Computed values

Compound; Case; Functional; Remark; Result
alpha-Al2O3; point defect Ga_{Al}, charge state 0; DFT-r2SCAN; -; "Bader charge of one Al atom 3.5 Å from the defect center 2.52 e; mean Bader charge on 3 O atoms at 5.0 Å from the defect centre -1.68 e"
AlN(10-10) with coadsorbed NH2 and H, one on each first-layer Al and N atom, respectively; "surface Al atom (bonded to 4 N; 2.7 Å below the surface's top heavy atom; one of 6 alike)"; r²SCAN on r²SCAN+rVV10 geometries; -; "initial-state Bader charge of Al (no core hole) 2.41 e; Bader charge on core-ionised Al, counting the hole's positive charge 2.72 e"
clean (110)-oriented NiAl surface; "surface Al atom (bonded to 6 Ni and 2 Al, and to O of the adsorbate; 0.2 Å above the adsorbate-free surface's top heavy atom) beside intact adsorbed EtCOOH, surface concentration Γ = 1.08 nm⁻²"; r²SCAN on r²SCAN+rVV10 geometries; -; "initial-state Bader charge of Al (no core hole) 1.79 e; Bader charge on core-ionised Al, counting the hole's positive charge 0.41 e"
clean (110)-oriented RuAl surface; "surface Al atom (bonded to 6 Ru and 2 Al, and to N and Si of the adsorbate; 0.2 Å above the adsorbate-free surface's top heavy atom) beside reacted SiH3(NMe2) (split into C2H7NSi (on Al and Ru) and 2 × H (on Ru)), surface concentration Γ = 1.00 nm⁻²"; r²SCAN on r²SCAN+rVV10 geometries; other products may be lower; "initial-state Bader charge of Al (no core hole) 1.92 e; Bader charge on core-ionised Al, counting the hole's positive charge 0.64 e"